compound, system, theory, remark, result
hydroxylated α-quartz SiO₂(0001) (9.7 geminal OH/nm²), "O atom (bonded to O and Si of the surface) of adsorbed atomic O, adsorbate coverage of 0.70 per nm²", r²SCAN ΔSCF on r²SCAN+rVV10 geometries, "its lab check passed, but had no case like this; at best metastable, as a reacted form is lower; a bond of the surface opens; less sure, as electrons probably drifted into a level that the hole pulls down", "O 1s binding energy (referenced to the vacuum level of the adsorbate-free surface, calibrated to one measured line) 538.96 eV; O 1s CLS relative to the substrate component 0.95 eV; final-state term of ΔE_B(O 1s) relative to the substrate peak -0.36 eV"
non-crystalline In–Ga–Zn oxide with [In]:[Ga]:[Zn] = 2:1:1, "O atom (bonded to 2 In and 1 Ga; 2.57 Å from the defect) at interstitial H (charge +1; as a hydroxyl; nearest metals Zn at 2.4 Å, Ga at 2.5 Å, In at 2.7 Å, Zn at 2.8 Å and Ga at 3.1 Å)", r²SCAN, "not checked against measurements; a learned potential made the glass; without the cell's charged background, about 0.2 eV higher per unit of positive charge; with the core hole its sign may differ", "O 1s XPS binding energy shift (initial-state approximation) referenced to the mean of all O sites in the defect-free film 0.03 eV; ΔE_B(O 1s, initial state) with respect to the same site in the defect-free cell -0.06 eV"